Calculated properties

formula, space group, case, theory, remark, specific surface energy [J m⁻²], observed
monoclinic Ag5Te2Se (010) surface, C2/c, slab thickness = 13.4 Å, HSE06, doubtful: it includes the strain energy of another functional's geometry, 0.2, -
Mg2PtAg3O6, C2/m, "(100) surface, 7.6 Å film", PBEsol, -, 1.0, -
tetragonal UAsS (100) surface, P4/nmm, slab thickness = 7.6 Å, r2SCAN, doubtful: it includes the strain energy of another functional's geometry, 1.1, -
cubic Au (11-20) surface, Fm-3m, slab thickness = 10.3 Å, LDA, doubtful: it includes the strain energy of another functional's geometry, 1.4, Au (Fm-3m): mean surface energy 1.39 J/m² (at the melting point)
tetragonal Co2HfSc (110) surface, P4/mmm, slab thickness = 4.4 Å, PET-OMat-S (machine-learned potential), -, 1.5, -
Ba2TaAs3, Cmcm, "(100) surface, 19.2 Å film", PET-OMAD-S (machine-learned potential), -, 0.5, -
orthorhombic La7Sr (100) surface, Immm, slab thickness = 5.5 Å, PET-OMAD-S (machine-learned potential), -, 0.7, -
monoclinic CuNi3 (010) surface, C2/m, slab thickness = 4.9 Å, MEAM (force field), -, 1.8, -
tetragonal ordered Mg0.2Hg0.8Se (100) surface, I-4m2, slab thickness = 6.5 Å, PET-MAD-S 1.6+D3(BJ) (machine-learned potential), -, 0.4, -
tetragonal ZrSc3 (110) surface, P4/mmm, slab thickness = 9.0 Å, r2SCAN+SOC, doubtful: it includes the strain energy of another functional's geometry, 1.3, -
tetragonal Cu2AgMg (100) surface, I4/mmm, slab thickness = 7.7 Å, EAM (force field), -, 0.9, -
NiPt, I41/amd, "(001) surface, 3.8 Å film", MEAM (force field), -, 2.1, -
tetragonal ZnNiPtHf (100) surface, I-4m2, slab thickness = 5.9 Å, HSE06, doubtful: it includes the strain energy of another functional's geometry, 1.9, -
monoclinic SnSe3 (100) surface, P2_1/m, slab thickness = 16.8 Å, PBEsol, -, 0.2, -
rhombohedral Al3Co2 (10-11) surface, R-3m, slab thickness = 7.1 Å, HSE12, doubtful: it includes the strain energy of another functional's geometry, 1.3, -
rhombohedral Co5Ru2 (0001) surface, R-3m, slab thickness = 14.2 Å, PET-OMat-S (machine-learned potential), -, 2.2, -
Hf5NbFe4, P4/mmm, "(101) surface, 12.2 Å film", PET-OMat-S (machine-learned potential), -, 2.3, -
hexagonal Sn3Pd2Y3 (10-10) surface, P-62m, slab thickness = 6.5 Å, PBEsol, -, 1.4, -
tetragonal CdK2GeSe4 (001) surface, I-42m, slab thickness = 16.9 Å, optPBE-vdW, doubtful: it includes the strain energy of another functional's geometry, 0.7, -
V10Mn, C2/m, "(100) surface, 13.7 Å film", PBEsol, -, 3.0, -
trigonal Al2MoZr3N2 (11-20) surface, P3m1, slab thickness = 4.8 Å, HSE06, doubtful: it includes the strain energy of another functional's geometry, 1.8, -
Ru2Ir2Co, R3m, "(11-20) surface, 6.7 Å film", PBEsol, -, 3.2, -
tetragonal PtCoW2 (100) surface, I4/mmm, slab thickness = 5.6 Å, BLYP, doubtful: it includes the strain energy of another functional's geometry, 2.3, -
chalcopyrite GaAlAs2, I-42d, "(110) surface, 10.0 Å film", PET-OMat-S+D3(BJ) (machine-learned potential), -, 0.9, -